Calculated properties

Formula; Space group; Method; Mean separation ⟨d⟩ between zinc and its 12 closest neighbors [Å]; Mean separation ⟨d⟩ between cadmium and its 12 closest neighbors [Å]
ordered Zn₀.₅Cd₀.₅; C2/m; GGA-PBEsol; 2.945; 3.014